Calculated properties

DFT-HSE06 run on Sn4S5 [I4/m] finished: bulk modulus = 50 GPa
PBEsol+D3(BJ) run on orthorhombic NaAgS [#67] finished: formation energy = -0.60 eV/atom
DFT-PBEsol run on monoclinic AgHfPO5 [#15] finished: density = 6.261 g/cm³, mean distance to the nearest neighbour = 1.740 Å, lattice constant a = 7.203 Å, lattice constant b = 8.608 Å, lattice constant c = 7.665 Å, β of the conventional cell = 117.5 °
BEEF-vdW run on tetragonal V4CrFe [#123] finished: theoretical band gap = 0.00 eV
DFT (LDA) run on YRhC2 [C2] finished: density of states within about 0.4 eV of the Fermi level = 0.232 states/eV per atom
PET-OMat-S (machine-learned potential) run on hexagonal Zr3PdAl3Si2 [#189] finished: shear modulus (Hill average) = 46.40 GPa, Young's modulus (Hill average) = 124.5 GPa, elastic constant C11 = 170.0 GPa, elastic constant C12 = 115.8 GPa, elastic constant C13 = 104.0 GPa, elastic constant C33 = 189.1 GPa
DFT-HSE06 run on chalcopyrite CuAlS2 [#122], -1.5% isotropic strain within the (110) plane finished: lattice constant a = 5.334 Å, lattice constant c = 10.32 Å, density = 3.501 g/cm³, mean distance to the nearest neighbour = 2.264 Å, shortest distance from Al to its first shell of neighbours = 2.247 Å, longest distance from Al to its first shell of neighbours = 2.256 Å; vs expt.: unstrained CuAlS2 (chalcopyrite, I-42d): a = 5.323, c = 10.44 Å (298 K), density = 3.47 g/cm³
DFT-PBEsol run on AgTi4 [I4/mmm] finished: lowest optical phonon at the zone centre (negative if imaginary) = 97.57 cm⁻¹
rev-vdW-DF2 run on tetragonal ordered Ba0.8Ca0.2Te [#139], +1.6% isotropic strain within the (110) plane finished: volume = 42.6 Å³/atom
PET-OMAD-S (machine-learned potential) run on zinc-blende MgSe [F-43m] finished: mean lattice thermal conductivity at 300 K = 11.83 W/(m K), mean lattice thermal conductivity at 300 K with a single isotope of each element = 12.40 W/(m K)
r2SCAN+D3(BJ) run on ZrPtS3Te [P3m1], +1% biaxial strain in the (0001) plane, other dimensions held finished: energy relative to the unstrained cell = 2.430 meV/atom, mean in-plane stress, positive in tension = 1.685 GPa
rVV10 run on TiVBr6 [P-31m] finished: volume = 28.2 Å³/atom
DFT-HSE06 run on GaAl4N5 [Imm2] finished: theoretical smallest direct gap = 4.433 eV
DFT-HSE06 run on tetragonal Zn2GaPN4 [#82], +1% isotropic strain within the (001) plane finished: theoretical smallest direct gap = 4.354 eV, energy relative to the unstrained cell = 1.671 meV/atom, mean in-plane stress, positive in tension = 2.494 GPa
LDA+U run on MgGdPtGe2 [I-4m2] finished: net magnetic moment = 1.41 μB/atom
MS2 run on monoclinic InGaAl4N4P2 [#8] finished: theoretical band gap = 0.00 eV
DFT (LDA) run on rhombohedral Ta2PtCu3 [#166] finished: density of states within about 0.2 eV of the Fermi level = 1.127 states/eV per atom
DFT-PBEsol run on tetragonal BaSrZn [#123] finished: elastic constant C33 = 26.98 GPa, elastic constant C44 = 11.40 GPa, Drude plasma energy (mean over directions) = 3.402 eV, Drude plasma energy (in the basal plane) = 3.691 eV, Drude plasma energy (along c) = 2.732 eV, resistivity times mean free path, ρλ (mean over directions) = 18.41 10⁻¹⁶ Ω m²
DFT-r2SCAN run on cubic MgTiF6 [#225], in the unit cell of MgZrF6 finished: mean distance to the nearest neighbour = 1.923 Å, mean distance from the Ti site to its 6 nearest neighbours = 1.899 Å
DFT-PBEsol run on TaAgGe2 [P4/nmm] finished: elastic constant C33 = 201.0 GPa, elastic constant C44 = 59.13 GPa, Poisson's ratio (Hill average) = 0.321, longitudinal speed of sound in a polycrystal = 4.554 km/s, transverse speed of sound in a polycrystal = 2.340 km/s, elastic Debye temperature = 307.3 K
DFT-r2SCAN run on tetragonal Ag2UO4 [#139] finished: hole mass (harmonic mean over directions) = 1.169 m_e
PET-MAD-S 1.6 (machine-learned potential) run on SrCuIn3 [I4mm] finished: volume = 24.8 Å³/atom
WC run on Pb4SeTe3 [Pmmm] finished: theoretical band gap = 0.32 eV
PET-MAD-S 1.6+D3(BJ) (machine-learned potential) run on rhombohedral InAl4As4Bi [#160] finished: volume = 25.3 Å³/atom
DFT-r2SCAN run on orthorhombic Sn2F3Br [#63] finished: mean electron effective mass = 0.49 m_e
DFT-PBEsol run on trigonal B3P2N [#156] finished: mean electron effective mass = 0.47 m_e
r2SCAN+D3(BJ) run on In4AsP3 [Pm-3m], +2% uniaxial strain along [110] finished: density of states within about 0.2 eV of the Fermi level = 0.556 states/eV per atom
DFT-HSE06 run on monoclinic ZnIn2Te2Se2 [#5] finished: theoretical smallest direct gap = 1.494 eV
HISS run on tetragonal NiPtAu8 [#83] finished: volume = 16.5 Å³/atom
DFT-PBEsol run on rhombohedral Zn6HgSe3Te4 [#160] finished: volume = 26.4 Å³/atom
PET-MAD-S 1.6 (machine-learned potential) run on hexagonal ScAlCO [#186], +1.6% axial strain in the [1-100] direction finished: mean lattice thermal conductivity at 300 K = 21.76 W/(m K), lattice thermal conductivity across the c axis at 300 K = 22.91 W/(m K), lattice thermal conductivity along the c axis at 300 K = 19.46 W/(m K), mean lattice thermal conductivity at 300 K with a single isotope of each element = 21.78 W/(m K)
PET-MAD-S 1.6 (machine-learned potential) run on trigonal AgIn2GaF6 [#164] finished: formation energy = -2.10 eV/atom